Simulation summary

the reaction Mo(EtCp)* → Mo(cyclo[C(CHCH3)CHCHCHCH])* + H* on Mo(110) was studied in harmonic transition-state theory on RPBE//rev-vdW-DF2, where its log10 of the forward rate constant in s⁻¹ (200 °C) equals 10.0, its log10 of the forward rate constant in s⁻¹ (300 °C) equals 10.5, its log10 of the forward rate constant in s⁻¹ (400 °C) equals 10.8 and its log10 of the backward rate constant in s⁻¹ (300 °C, per site at unit coverages) equals 6.5.
dissociation of adsorbed cyclo[C(CH2CH3)CH2CH2CH2CH2] into cyclo[C(CH2CH3)CH2CH2CH2CH]* and H* on Ru(10-15) was studied in harmonic transition-state theory on rev-vdW-DF2 (remark: this method missed its lab check on barriers), where its log10 of the forward rate constant in s⁻¹ (200 °C) equals 13.0, its log10 of the forward rate constant in s⁻¹ (300 °C) equals 13.1, its log10 of the forward rate constant in s⁻¹ (400 °C) equals 13.1 and its log10 of the backward rate constant in s⁻¹ (300 °C, per site at unit coverages) equals 5.5.
ring scission on Cu(111) (*cyclo[CHCHCHCHCHCHCHCH] → *CHCHCHCHCHCHCHCH) was studied in harmonic transition-state theory on optB88-vdW//rev-vdW-DF2 (remark: the same calculation in rev-vdW-DF2 missed its lab check on barriers; only an estimate, as no saddle converged), where its log10 of the forward rate constant in s⁻¹ (200 °C) equals -8.4, its log10 of the forward rate constant in s⁻¹ (300 °C) equals -4.6, its log10 of the forward rate constant in s⁻¹ (400 °C) equals -2.0, its log10 of the backward rate constant in s⁻¹ (300 °C) equals 5.4 and its log10 of the reaction probability per collision from the gas (300 °C) equals -7.5.
N2H4* + Cl* -> NH2NH* + HCl* on Rh (111) was studied in harmonic transition-state theory on RPBE//rev-vdW-DF2, where its log10 of the forward rate constant in s⁻¹ (200 °C, per site at unit coverages) equals 1.5, its log10 of the forward rate constant in s⁻¹ (300 °C, per site at unit coverages) equals 3.5, its log10 of the forward rate constant in s⁻¹ (400 °C, per site at unit coverages) equals 4.9 and its log10 of the backward rate constant in s⁻¹ (300 °C, per site at unit coverages) equals 10.0.
Within harmonic transition-state theory on optB88-vdW//rev-vdW-DF2, the elementary step Ir(cyclo[C(CHCH3)CHCHCHCH])(COD)* → Ir(COD)* + cyclo[C(CHCH3)CHCHCHCH]* over Ir(211) (cod: 1,5-cyclooctadiene) (remark: the same calculation in rev-vdW-DF2 missed its lab check on barriers; the barrier may be far too high, as the path may not begin at the reactant's lowest pose) is found to have a log10 of the forward rate constant in s⁻¹ (200 °C) of 5.4, a log10 of the forward rate constant in s⁻¹ (300 °C) of 6.7, a log10 of the forward rate constant in s⁻¹ (400 °C) of 7.6 and a log10 of the backward rate constant in s⁻¹ (300 °C, per site at unit coverages) of -4.9.
Within harmonic transition-state theory on RPBE//rev-vdW-DF2, the surface reaction WI2_ads → WI_ads + I_ads on single-crystal W(110) (remark: a bond is so stretched that an adsorbate may be little more than its pieces; the path may not begin at the reactant's pose) is found to have a log10 of the forward rate constant in s⁻¹ (200 °C) of 8.3, a log10 of the forward rate constant in s⁻¹ (300 °C) of 9.0 and a log10 of the forward rate constant in s⁻¹ (400 °C) of 9.5.